First-principles data

At the HSE06 level, cubic perovskite BaO$_{3}$Zr (remark: of the electrons alone, at long wavelengths) shows a refractive index of 2.06 and a birefringence of 0.000.